Computed values

Pd2BaPAs in P4mm, no. 99 / GGA-PBEsol / electronic density of states near the Fermi level (within about 0.4 eV) 0.402 states/eV per atom